Simulation summary

Task: estimate the r2SCAN result for TaW$_2$Ga$_4$ in C2/m.
Answer: crystal density 12.66 g/cm3, mean nearest-neighbor separation 2.590 angstrom and mean nearest-neighbour (NN) distance of gallium for a coordination number of 2 2.565 angstrom

Q: What does r²SCAN+D3(BJ) give for ordered PtSe$_{1.5}$S$_{0.5}$ in P$\bar{3}$m1?
A: The crystal density is 8.902 g/cm3, the mean nearest-neighbor separation is 2.459 angstrom, the unit-cell parameter a is 7.357 angstrom, the unit-cell parameter c is 5.247 angstrom, the mean nearest-neighbour (NN) distance of selenium for a coordination number of 3 is 2.510 angstrom and the mean nearest-neighbour (NN) distance of sulfur for a coordination number of 3 is 2.398 angstrom.

Task: estimate the rVV10 result for HfZrSnS2Te3Se in Cm.
Answer: crystal density 5.806 g/cm3, mean nearest-neighbor separation 2.702 angstrom, unit-cell parameter a 14.71 angstrom, b-axis lattice constant 3.869 angstrom, unit-cell parameter c 9.462 angstrom and angle β between the conventional lattice vectors a and c 103.8 deg

Q: What does PBEsol give for Ti9AlGa5 in Cm?
A: The crystal density is 5.706 g/cm3, the mean nearest-neighbor separation is 2.636 angstrom, the unit-cell parameter a is 7.651 angstrom, the b-axis lattice constant is 13.26 angstrom, the unit-cell parameter c is 5.282 angstrom and the angle β between the conventional lattice vectors a and c is 118.8 deg.

Q: What does PBEsol give for Li$_2$FeCoO$_4$ in Imm2?
A: The crystal density is 4.905 g/cm3, the mean nearest-neighbor separation is 1.959 angstrom, the unit-cell parameter a is 2.776 angstrom, the b-axis lattice constant is 19.10 angstrom, the unit-cell parameter c is 4.920 angstrom and the mean nearest-neighbour (NN) distance of cobalt for a coordination number of 6 is 1.909 angstrom.

Task: estimate the r2SCAN result for In$_6$PAs$_5$ in Cm.
Answer: crystal density 5.407 g/cm3, mean nearest-neighbor separation 2.609 angstrom, unit-cell parameter a 7.439 angstrom, b-axis lattice constant 12.88 angstrom, unit-cell parameter c 7.439 angstrom and angle β between the conventional lattice vectors a and c 109.5 deg

Q: What does r2SCAN give for CaRuPb2O6 in P21/c?
A: The crystal density is 7.888 g/cm3, the mean nearest-neighbor separation is 2.065 angstrom, the unit-cell parameter a is 5.675 angstrom, the b-axis lattice constant is 5.917 angstrom, the unit-cell parameter c is 9.916 angstrom and the angle β between the conventional lattice vectors a and c is 124.5 deg.

Task: estimate the PBEsol result for Cr2SnSi3 in C2.
Answer: crystal density 6.351 g/cm3, mean nearest-neighbor separation 2.518 angstrom, unit-cell parameter a 4.587 angstrom, b-axis lattice constant 8.077 angstrom, unit-cell parameter c 4.885 angstrom and angle β between the conventional lattice vectors a and c 117.5 deg

Q: What does HSE06 give for In$_3$GaScAlP$_6$ in C2?
A: The crystal density is 3.899 g/cm3, the mean nearest-neighbor separation is 2.440 angstrom, the unit-cell parameter a is 5.777 angstrom, the b-axis lattice constant is 17.42 angstrom, the unit-cell parameter c is 5.688 angstrom and the angle β between the conventional lattice vectors a and c is 90.00 deg.

Task: estimate the HSE06 result for Mg2Zn6Se3STe4 in Fmm2.
Answer: crystal density 4.798 g/cm3, mean nearest-neighbor separation 2.532 angstrom, unit-cell parameter a 8.407 angstrom, b-axis lattice constant 8.443 angstrom, unit-cell parameter c 23.80 angstrom and mean nearest-neighbour (NN) distance of selenium for a coordination number of 4 2.533 angstrom

Q: What does PBEsol give for ordered FeIn$_{1.5}$Ga$_{0.5}$Se$_4$ in C2?
A: The crystal density is 5.319 g/cm3, the mean nearest-neighbor separation is 2.443 angstrom, the unit-cell parameter a is 8.030 angstrom, the b-axis lattice constant is 11.20 angstrom, the unit-cell parameter c is 8.035 angstrom and the angle β between the conventional lattice vectors a and c is 90.02 deg.

Task: estimate the r2SCAN result for La$_4$Y$_3$AlO$_{12}$ in P$\bar{1}$.
Answer: crystal density 6.067 g/cm3, mean nearest-neighbor separation 2.157 angstrom, unit-cell parameter a 5.734 angstrom, b-axis lattice constant 5.927 angstrom, unit-cell parameter c 8.387 angstrom and mean nearest-neighbour (NN) distance of yttrium for a coordination number of 6 2.246 angstrom